First-principles data

Ga3Sr3N5 (P-1)
functional: r²SCAN
nearest neighbours (Ga–N): 1.92 Å
nearest neighbours (Sr–N): 2.49 Å

Pt3Pu (Pm-3m)
functional: r²SCAN
nearest neighbours (Pu–Pt): 2.93 Å

Y2SrSi3O10 (P-1)
functional: r²SCAN
nearest neighbours (Si–O): 1.59 Å
nearest neighbours (Y–O): 2.19 Å
nearest neighbours (Sr–O): 2.49 Å

HfKCsO3 (Cmcm)
functional: r²SCAN
nearest neighbours (Hf–O): 1.91 Å
nearest neighbours (K–O): 2.64 Å
nearest neighbours (Cs–O): 3.05 Å